Calculated properties

- amorphous In-Ga-O with In:Ga = 1:2, O atom (bonded to 3 Ga; 2.59 Å from the defect) at interstitial H (charge -1; as H on metal; nearest metals In at 1.8 Å, Ga at 2.1 Å, Ga at 3.1 Å, Ga at 3.4 Å and Ga at 3.7 Å): r²SCAN (remark: not checked against measurements; a learned potential made the glass; usually not the lowest form at this charge; without the cell's charged background, about 0.2 eV higher per unit of positive charge; with the core hole its sign may differ) initial-state O 1s binding-energy shift (relative to its element's mean in the defect-free film) 0.68 eV, initial-state O 1s binding-energy shift (relative to the same atom without the defect) -0.19 eV
- α-aluminum trifluoride in R-3c, #167, C atom occupying a F lattice site ($\mathrm{C_{F}}$): HSE06 zero phonon line (electron capture at charge +1) 5.51 eV, relaxation energy (electron capture at charge +1) 2.56 eV, mean phonon energy (electron capture at charge +1) 76 meV, classical barrier to nonradiative capture (electron capture at charge +1) 0.85 eV, emission peak if radiative (electron capture at charge +1) 2.95 eV, emission width at 300 K (electron capture at charge +1) 1.10 eV
- dissociative electron capture by gaseous CrOBr to give CrBr + O⁻: ωB97M-V//ωB97X-D3(BJ) (remark: not checked against measurements; unsure, as CCSD(T) disagrees) thermochemical threshold energy at 0 K 3.11 eV
- amorphous HfO$_2$ with 6.7×10¹⁴ OH/cm², reaction O-H* + HfCp(NMe2)3 → O-Hf(C5H5)(NMe2)2* + HNMe2 (HfCp(NMe2)3 = (cyclopentadienyl)tris(dimethylamido)hafnium) at a full inhibitor layer of (dimethylamino)trimethylsilane (bound by SiMe3(NMe2) + H* → SiC3H9* + C2H7N; 2.5 per nm²), 1.19 nm² cell, gas at 10 Pa: transition-state theory on rev-vdW-DF2//r²SCAN+rVV10 (remark: not checked against measurements; a surface atom is drawn up, over an unknown barrier; an unconfirmed saddle; one patch of a glass that a learned potential made; other bonds change too; the separated products may be too high; with estimated vibrations) log10 of the net rate per site in s⁻¹, ignoring competing reactions (150 °C) -24.4, log10 of the net rate per site in s⁻¹, ignoring competing reactions (250 °C) -21.1, log10 of the net rate per site in s⁻¹, ignoring competing reactions (350 °C) -18.9
- InP:Te (F-43m, N_Te = 7.3×10²⁰ cm⁻³, 3.7% of P sites), periodic array of neutral dopants, at the undoped r2SCAN+rVV10 lattice, no spin-orbit coupling: TASK on r²SCAN geometries (remark: not checked against measurements) dopant scattering potential for electrons (rms matrix element times cell volume, between states 0.62 Å⁻¹ apart and 0.83 eV from the band edge) 35 eV Å³
- H_i defect in amorphous Ga-Zn oxide, cation ratio Ga:Zn = 2:1, mean over 3 sites with 2 Zn around the site: HSE06 (remark: a learned potential made the glass; not checked against measurements) lowest single-hop barrier (charge -1, from H on metal to a hydroxyl) 1.75 eV
- AlCl₃ on Al-terminated Al₃Ti(110): RPBE//rev-vdW-DF2 (remark: the same calculation in rev-vdW-DF2 missed its lab check on binding energies) harmonic free energy of adsorption at 10 Pa (200 °C) 0.03 eV, harmonic free energy of adsorption at 10 Pa (300 °C) 0.28 eV, harmonic free energy of adsorption at 10 Pa (400 °C) 0.53 eV
- gas-phase dissociative electron attachment e⁻ + SiH2(SMe2) → SiH(SMe2) + H⁻: PBE0-D3(BJ)//ωB97X-D3(BJ) (remark: not checked against measurements) thermochemical threshold energy at 0 K 2.51 eV
- low-cristobalite SiO$_2$ (101) facet carrying trimethylsilyloxy groups at 2.4/nm² and OH at 2.4/nm², F atom (bonded to Si of the surface) of reacted F2 (split into F (on Si) and CH3F (with CH3 from the slab, with no bond to the surface)), coverage 0.61 per nm²: r²SCAN ΔSCF on r²SCAN+rVV10 geometries (remark: not checked against measurements; one of several forms of this termination; other products may be lower) core-level F 1s binding-energy shift (relative to F bonded to F in gaseous F2) -5.49 eV, initial-state part of the F 1s shift (relative to F bonded to F in gaseous F2) -3.75 eV, final-state (screening) part of the F 1s shift (relative to F bonded to F in gaseous F2) -1.74 eV
- dissociative electron ionisation of an isolated SCl$_2$ molecule into SCl⁺, atomic chlorine and 2 outgoing electrons: ωB97M-V//ωB97X-D3(BJ) (remark: not checked against measurements) thermochemical threshold energy at 0 K 12.21 eV
- gaseous BMeCl2⁺, doublet, cation of: dichloro(methyl)borane: ωB97X-D3(BJ) Hirshfeld charge on the B atom 0.27 e, Hirshfeld charge on the methyl ligand 0.34 e, least positive Hirshfeld charge on one Cl atom 0.17 e, most positive Hirshfeld charge on one Cl atom 0.22 e, Hirshfeld spin population on the B atom 0.14, Hirshfeld spin population on the methyl ligand 0.51
- low-density amorphous InGaZnO$_4$ (4.75 g/cm³), O atom (bonded to 2 In, 1 Ga and 1 Zn; 3.32 Å from the defect) at interstitial H (charge -1; as a hydroxyl; nearest metals Zn at 2.6 Å, In at 2.7 Å, Ga at 2.7 Å, Zn at 2.8 Å and Ga at 2.9 Å): LAK on r²SCAN geometries (remark: such values missed their lab check; a learned potential made the glass; metals trap two of the electrons, and in HSE06 such forms are almost never as stable as charge +1; includes a lasting rearrangement of the glass) quadrupole coupling C_Q of ¹⁷O -2.19 MHz